Computed values

Crystal & Case & Theory & Remark & Valence band edge of the top half of the slab, referenced to the vacuum level [eV] & Conduction band edge of the slab's upper half on the absolute (vacuum) scale [eV] \\
\hline
4H-SiC(11-20) with 7.5 H per nm² adsorbed onto the initially bare surface & 1.07 nm² surface cell & HSE06//r2SCAN+rVV10 & r2SCAN+rVV10 missed its lab check on level shifts & -5.53 & -3.31 \\